Calculated properties

FeCo5Li2 (I4/mmm) (on the lattice of FeCo5Zn2) was studied in PBEsol+DMFT, where its highest long-lived on-site d-electron moment in the paramagnetic (PM) phase equals 1.945 Bohr magnetons and its highest instantaneous on-site magnetic moment of the d electrons equals 2.411 Bohr magnetons.